Computed values

C18H18N2O6 (P-1) | r2SCAN+rVV10 | CBM effective mass: 2.80 m_0